DFT results

compound	symmetry	theory	mixing enthalpy with respect to P3m1 Zn2PI and P3m1 Zn2PBr [meV/atom]
Zn6P3I2Br	P31m	DFT-r2SCAN	-2.947